Relaxed structures from a DFT study of Sn on C's site in B4C (Cm)

They can include metastable forms and reference structures, such as a clean host or a free molecule. Learned potentials proposed many of the starting structures, and made any amorphous part.

A periodic cell (B96C23Sn, charge -4), relaxed in r2SCAN with forces of up to 0.59 eV/Å left:
120
Lattice="-4.8622 0 8.8409 -8.7521 -5.594 -0.0004 8.7521 -5.594 0.0004" pbc="T T T"
B -0.009 -5.589 0.002
B 4.352 -2.808 0.027
B 0.681 -9.718 0.497
B -3.477 -7.027 0.503
B 0.865 -7.037 0.524
B 5.227 -6.948 0.535
B 0.881 -4.158 0.513
B 5.211 -4.247 0.544
B 0.808 -1.439 0.482
B -4.098 -4.667 0.931
B -5.366 -3.507 1.099
B -6.542 -4.708 1.194
B -1.953 -3.638 1.238
B -2.049 -9.32 1.319
B -1.978 -7.512 1.335
B -6.458 -6.511 1.287
B 2.391 -6.454 1.321
B 2.382 -4.68 1.337
B -2.007 -1.87 1.309
B -0.684 -10.304 1.391
B 3.792 -7.453 1.398
B -0.563 -6.492 1.435
B -0.555 -4.643 1.413
B 3.795 -3.709 1.441
B -0.65 -0.911 1.399
B -4.984 -7.495 1.461
B 0.824 -9.753 2.204
B 0.856 -1.442 2.21
B -3.331 -6.954 2.274
B 0.943 -6.995 2.263
B -3.059 -4.274 2.278
B 0.95 -4.163 2.263
B 5.31 -4.218 2.29
B -3.429 -1.395 2.278
B -4.249 -5.345 2.436
B -7.153 -5.593 2.565
B -2.546 -8.416 2.794
B 1.827 -5.579 2.782
B -2.518 -2.784 2.77
B -4.356 -8.383 2.928
B -8.807 -5.596 2.852
B 0.035 -5.578 2.912
B -4.354 -2.86 2.889
C -2.867 -5.646 3.023
C 1.065 -8.377 3.079
C 5.48 -5.596 3.106
C 1.077 -2.796 3.088
B 4.127 -5.647 3.525
B -0.297 -2.796 3.475
B -0.269 -8.39 3.564
Sn -5.665 -5.565 3.908
C -1.594 -8.403 4.096
C 2.796 -5.586 4.062
C -1.587 -2.794 4.101
C -5.039 -8.492 4.45
B 1.93 -8.328 4.427
B -11.167 -5.595 4.428
C -9.447 -5.597 4.396
B -2.386 -5.628 4.441
C -0.646 -5.583 4.443
B 1.933 -2.853 4.436
C -5.048 -2.706 4.422
B 2.828 -6.913 4.942
B -1.529 -1.438 4.947
B -1.539 -9.757 4.968
B -1.516 -7.038 4.98
B 2.838 -4.27 4.962
B -1.532 -4.156 4.962
B -5.862 -7.206 5.071
B -5.897 -3.968 5.082
B -4.395 -9.347 5.82
B -4.366 -7.561 5.837
B -8.771 -6.498 5.783
B -0.034 -6.48 5.804
B -8.782 -4.686 5.794
B -2.993 -4.685 5.848
B -0.034 -4.699 5.797
B -4.39 -3.631 5.813
B -4.404 -1.841 5.78
B -2.977 -0.895 5.847
B -2.975 -10.292 5.861
B -7.356 -7.532 5.891
B 1.388 -7.431 5.861
B -2.979 -6.518 5.871
B 1.39 -3.735 5.877
B -7.371 -3.633 5.895
B -1.48 -9.746 6.721
B -1.476 -7.045 6.718
B 2.9 -6.931 6.679
B -1.483 -4.177 6.703
B 2.901 -4.233 6.713
B -1.477 -1.423 6.692
B -5.859 -7.006 6.766
B -5.87 -4.151 6.751
B -9.368 -5.605 7.227
B -0.618 -5.595 7.231
B -4.978 -2.746 7.219
B -4.909 -8.415 7.264
B -11.182 -5.593 7.298
B -2.401 -5.608 7.323
B -6.757 -8.429 7.359
B -6.771 -2.716 7.352
C -1.342 -8.384 7.523
C 2.945 -5.596 7.511
C -1.363 -2.797 7.53
C -5.809 -5.574 7.551
B 1.624 -5.62 8.041
B -2.703 -2.79 8.012
B -7.125 -5.451 8.183
C -3.982 -8.395 8.537
C 0.293 -5.578 8.535
C -4.047 -2.79 8.494
B -2.443 -8.55 8.57
C -8.498 -5.636 8.561
C -11.986 -5.616 8.741
C -7.502 -8.431 8.819
C -3.126 -5.587 8.807
B 3.802 -5.594 8.817
B -9.092 -2.853 8.771
C -7.463 -2.696 8.787

A periodic cell (B96C23Sn, charge -3, atomic moments summing to 0.6 μB), relaxed in r2SCAN with forces of up to 0.39 eV/Å left:
120
Lattice="-4.8622 0 8.8409 -8.7521 -5.594 -0.0004 8.7521 -5.594 0.0004" pbc="T T T"
B 4.359 -2.808 0.02
B 0.682 -9.721 0.496
B -3.466 -7.025 0.499
B 0.859 -7.033 0.527
B 5.22 -6.948 0.532
B 0.88 -4.153 0.513
B 5.217 -4.24 0.541
B 0.8 -1.437 0.479
B -4.02 -4.618 0.91
B -6.561 -4.693 1.207
B -1.965 -3.654 1.246
B -5.348 -3.508 1.158
B -2.043 -9.31 1.329
B -1.979 -7.509 1.336
B -6.468 -6.501 1.273
B 2.38 -6.444 1.316
B 2.376 -4.671 1.343
B -2.015 -1.887 1.311
B -0.687 -10.305 1.395
B 3.778 -7.44 1.377
B -0.563 -6.488 1.434
B -0.557 -4.646 1.411
B 3.795 -3.699 1.45
B -0.655 -0.919 1.398
B -4.973 -7.468 1.453
B 0.814 -9.754 2.21
B 0.854 -1.443 2.21
B -3.352 -6.986 2.278
B 0.942 -6.995 2.265
B 5.318 -6.981 2.277
B -3.061 -4.303 2.291
B 0.944 -4.159 2.267
B 5.307 -4.221 2.288
B -4.239 -5.412 2.406
B -7.159 -5.592 2.563
B -2.544 -8.413 2.805
B 1.823 -5.577 2.785
B -2.563 -2.787 2.786
B -4.347 -8.401 2.933
B -8.817 -5.6 2.851
B 0.032 -5.582 2.914
B -4.39 -2.81 2.873
C 1.064 -8.379 3.079
C -2.896 -5.641 3.064
C 5.475 -5.594 3.107
C 1.075 -2.792 3.092
B 4.124 -5.644 3.539
B -0.297 -2.801 3.49
B -0.266 -8.391 3.575
Sn -5.636 -5.574 3.886
C -1.594 -8.4 4.101
C 2.789 -5.583 4.065
C -1.601 -2.796 4.092
C -5.038 -8.49 4.449
B 1.93 -8.328 4.424
B -11.167 -5.595 4.428
C -9.447 -5.602 4.393
C -0.652 -5.586 4.445
B 1.937 -2.847 4.436
C -5.056 -2.695 4.413
B -2.382 -5.634 4.472
B 2.822 -6.91 4.942
B -1.533 -1.441 4.947
B -1.538 -9.76 4.968
B -1.519 -7.046 4.993
B 2.838 -4.265 4.96
B -1.532 -4.157 4.965
B -5.851 -7.19 5.053
B -5.882 -3.978 5.058
B -4.392 -9.345 5.816
B -4.364 -7.558 5.837
B -8.772 -6.503 5.779
B -0.035 -6.487 5.808
B -8.78 -4.691 5.787
B -0.032 -4.7 5.8
B -4.386 -3.63 5.807
B -4.404 -1.84 5.776
B -2.978 -0.895 5.849
B -2.975 -10.291 5.861
B -7.348 -7.525 5.882
B 1.386 -7.438 5.862
B -2.977 -6.526 5.888
B -2.991 -4.684 5.858
B 1.392 -3.732 5.875
B -7.364 -3.644 5.883
B -1.478 -9.752 6.72
B -1.475 -7.052 6.735
B 2.9 -6.934 6.678
B -5.863 -4.153 6.737
B -1.48 -4.178 6.706
B 2.904 -4.231 6.712
B -1.476 -1.425 6.693
B -5.85 -7.005 6.755
B -9.362 -5.607 7.225
B -0.616 -5.597 7.235
B -4.977 -2.748 7.214
B -4.902 -8.413 7.263
B -11.178 -5.591 7.299
B -2.4 -5.608 7.33
B -6.77 -2.722 7.347
B -6.753 -8.423 7.353
C -1.336 -8.401 7.536
C -5.79 -5.574 7.539
C 2.946 -5.597 7.509
C -1.362 -2.799 7.531
B 1.623 -5.62 8.03
B -2.706 -2.788 7.999
B -7.116 -5.469 8.138
C -3.987 -8.392 8.548
C 0.297 -5.575 8.538
C -4.047 -2.788 8.492
B -2.446 -8.532 8.573
C -8.483 -5.632 8.556
C -11.984 -5.609 8.743
C -7.508 -8.43 8.814
B -4.868 -5.586 8.839
C -3.129 -5.58 8.81
B 3.799 -5.598 8.815
B -9.089 -2.86 8.775
C -7.463 -2.697 8.788
